At the TASK level, a Si vacancy with added 3 H near the interface of SiO2 on Si(001) (model 2) (2.7 Å into the Si from interface 1) (remark: one site in one model; includes a wider rearrangement of the stack; the same calculation in HSE06 missed its lab check) shows an Et − Ev (+1/0), Si of 0.04 eV.